Calculated properties

According to rev-vdW-DF2//r2SCAN+rVV10, the reaction Hf(NMe2)4 → Hf(NMe2)3* + NMe2* (Hf(NMe2)4 = tetrakis(dimethylamido)hafnium) at a full inhibitor layer of pivalic acid (bound by tBuCOOH → C5H9O2* + ½ H2; 3.8 per nm²), less one molecule per cell, on clean Ru(0001) (1.57 nm² cell) (remark: not checked against measurements; from a constrained structure, not a true saddle; the inhibitors move aside, over an unknown barrier) has a transition-state energy (relative to the separated reactants) of 3.06 eV, an activation barrier (from the adsorbed state) of 3.90 eV and a shift of the transition-state energy by the inhibitor (inhibited less uninhibited surface, each at its best site) of 5.62 eV.

According to DD-RSH-CAM, Ga on the Si site (GaSi) in low quartz (SiO2) (remark: this charge state isn't settled) has a distance from the Ga atom to its nearest neighbour, O (charge 0) of 1.74 Å, a displacement of the Ga atom from the lattice site (charge 0) of 0.31 Å, a distance from the Ga atom to its nearest neighbour, O (charge -1) of 1.78 Å, a displacement of the Ga atom from the lattice site (charge -1) of 0.10 Å, a distance from the Ga atom to its nearest neighbour, O (charge -3) of 1.85 Å and a displacement of the Ga atom from the lattice site (charge -3) of 0.29 Å.

At the ωB97M-V//ωB97X-D3(BJ) level, anion dissociation (MoO2Cl2⁻ → MoO2Cl + Cl⁻, gas phase) (remark: not checked against measurements) shows a dissociation energy at 0 K of 3.30 eV.

According to LDA, rutile TiO2 with 2 Ti replaced by Al and 1 oxygen vacancy in a supercell of 16 formula units (lowest arrangement found, (110) film strained 50% of the way to the lattice of SnO2, space group Cm, the ideal rutile cell's axes a ≤ b, single domain at 0 K and fixed strain) (remark: the same calculation in r2SCAN+rVV10 missed its lab check; the rutile cell can't hold a distortion that may lower it; for one orientation of the dopants; the cell is polar, so this may be a frozen ferroelectric's response; undoped rutile TiO2 comes out much too soft) has a lowest principal static permittivity of 41.6, a middle principal static permittivity of 166 and a highest principal static permittivity of 201.

At the PBE0-D3(BJ)//ωB97X-D3(BJ) level, the gas-phase dissociative electron attachment e⁻ + MoO2(OiPr) → MoO(OiPr) + O⁻ (remark: not checked against measurements) shows a thermochemical threshold energy at 0 K of 4.79 eV.

According to r2SCAN+rVV10, the reaction O-H* + O-Hf(NEtMe)3* → (O)2Hf(NEtMe)2* + HNEtMe (later ligand exchange; following O-H* + Hf(NEtMe)4 → O-Hf(NEtMe)3* + HNEtMe; the grafted Hf is bonded to two O of the surface) on amorphous InGaZnO4 with 6.9×10¹⁴ OH/cm² (1.16 nm² cell) (remark: one patch of a glass that a learned potential made) has a Bader charge of the reacting Ga atom at the transition state of 1.92 e, a Bader charge of the reacting Hf atom at the transition state of 2.64 e and a Bader charge of the reacting N atom at the transition state of -1.20 e.

At the scalar-relativistic r2SCAN level, an isolated Ca⁰–Cs⁰ atom pair (lowest electronic state found, classical scattering by the repulsive part of the potential, Cs striking Ca at rest, by laboratory energy) (remark: not checked against measurements) shows a nuclear stopping cross section (at 432 eV) of 805 eV Å², a nuclear stopping cross section (at 1295 eV) of 1400 eV Å², a nuclear stopping cross section (at 4316 eV) of 2280 eV Å² and a nuclear stopping cross section (at 12949 eV) of 3400 eV Å².

According to rev-vdW-DF2//r2SCAN+rVV10, the reaction 1/2 F2(g) → F(surface) on F adsorbed on clean AlN(10-10), coverage 8.6 nm⁻² (0.93 nm² cell) (remark: not checked against measurements; a rebuilt layer, which a real surface needn't reach) has a mean reaction energy (from zero up to this coverage) of -4.12 eV and a mean reaction energy (from 6.5 per nm² up to this coverage) of -3.91 eV.